Computed values

compound & space group & theory & optical absorption per unit volume of a small spherical particle in water between 400 and 700 nm [μm²/μm³] & optical absorption per unit volume of a small spherical particle in water between 700 and 1350 nm [μm²/μm³] \\
\hline
La$_3$RuPd$_2$ & Cmmm & r²SCAN & 16 & 5.1 \\
Ca$_2$PtAu$_3$Al$_4$ & P-4m2 & r²SCAN & 25 & 3.7 \\
LaHfPt & P4/nmm & r²SCAN & 17 & 6.4 \\
FeNiAu & Imm2 & r²SCAN & 16 & 4.8 \\
YAu$_8$Al$_2$ & C2/m & r²SCAN & 17 & 3.8 \\
RhIr$_2$Zn & C2/m & r²SCAN & 11 & 2.3 \\
MoRhPd$_2$ & R3m & r²SCAN & 8.4 & 2.3 \\
La2AgO2 & I4/mmm & r²SCAN & 15 & 18 \\
Nb$_2$NiAu & P4/mmm & r²SCAN & 14 & 4.0 \\
Y$_2$RhGe$_3$ & Pmm2 & r²SCAN & 17 & 5.1 \\
YSc4Rh5 & P4/mmm & r²SCAN & 23 & 5.9 \\
LaTcSi & P4/nmm & r²SCAN & 14 & 6.5 \\
K3Au5Tl & Imma & r²SCAN & 24 & 6.4 \\
Ta$_2$Ru$_5$P & Pbam & r²SCAN & 6.1 & 3.3 \\
Y$_2$AuGa$_3$ & P3m1 & r²SCAN & 12 & 3.2 \\
RhPtZn$_6$ & Pmm2 & r²SCAN & 20 & 4.3 \\
YRuGa & Pnma & r²SCAN & 16 & 5.0 \\
CaPdCu$_2$Ga$_4$ & R-3m & r²SCAN & 20 & 3.6 \\
CaSc$_4$Se$_5$ & C2/m & r²SCAN & 26 & 14 \\
half-Heusler ZrNiSb & - & r²SCAN & 6.4 & 9.8 \\
YbPdIn$_4$ & Cmcm & r²SCAN & 14 & 3.8 \\
SrPt$_2$Zn$_9$ & I4$_1$/amd & r²SCAN & 17 & 3.7 \\
TiTaGeC & P-6m2 & r²SCAN & 15 & 5.7 \\
Sr$_2$RhPd$_4$Sb$_3$ & P-4m2 & r²SCAN & 29 & 7.4 \\